Calculations on the point defect V$_{As}$ (q = 0) (site 1 of 2) in Sn$_4$As$_3$S [Cmmm, orthorhombic] (periodic cell with 32 atoms) with r2SCAN yield a DOS within ~0.4 eV of E$_F$ of 0.346 states/eV per atom. With LDA, we obtain for the point defect V$_{Sn}$ (q = 0) (site 3 of 3) in Ba$_2$RhIr$_3$Sn$_4$ [P-4m2, tetragonal] (periodic cell with 30 atoms) a DOS within ~0.4 eV of E$_F$ of 0.581 states/eV per atom. With MACE-MPA-0+D3(BJ) (machine-learned potential), we obtain for ordered Mg$_{0.5}$Cd$_{0.5}$Te$_{0.5}$S$_{0.5}$ [Cm, monoclinic] a formation energy of -0.79 eV atom⁻¹. Calculations on a neutral Cs vacancy in Cs2PdTeO6 [P-3m1] (30-atom cell) with SOGGA11-X yield a calculated electronic gap between occupied and empty levels of 0.000 eV, a net spin magnetisation per cell of 1 Bohr magnetons and a maximum site-projected spin moment of 0.184 Bohr magnetons. Calculations on a thin (100)-oriented layer of YInGaN$_3$ (thickness t ≈ 11 Å (ordered-cell indices), Sb substitution at the outermost N sites) with LDA yield a calculated E$_{gap}$ of 0.18 eV. Calculations on Ca$_3$Ag$_3$AsSb$_2$ [P-62m, hexagonal] with PBEsol (remark: without LO-TO splitting) yield a highest-frequency Γ mode without LO–TO splitting of 225 cm^-1. Calculations on a (100) slab of Sc$_2$Zn$_2$Sn [P4/mbm, tetragonal] (6.8 Å thick film) with PET-MAD-S 1.6 (machine-learned potential) yield a surface energy σ of 1.33 J/m2. With PBEsol, we obtain for Zr$_6$C$_5$O [C2/m, monoclinic] a formation energy of -1.30 eV atom⁻¹. Calculations on the point defect Rh$_{Ru}$ (q = 0) (site 3 of 3) in Y$_2$Ru$_3$RhSi$_4$ [P-4m2, tetragonal] (30-atom host supercell, chemical potentials taken from the elemental phases) with PET-MAD-S 1.6 (machine-learned potential) yield an energy of formation of -0.51 eV. Calculations on a neutral Al-on-Ir antisite in IrAl2O6 [P42/mnm] (36-atom cell, from the pure elements) with r2SCAN (remark: doubtful) yield an energy of formation of -3.10 eV. With HSE06, we obtain for InGa$_2$As$_3$ [P1, triclinic] a calculated largest eigenvalue gap in the neighborhood of the Fermi level of 0.929 eV and a calculated electronic gap between occupied and empty levels of 0.929 eV. With HSEsol, we obtain for the (100) surface of Nb8V2Mo [C2/m] (7.5 Å film) a calculated E$_{gap}$ of 0.00 eV.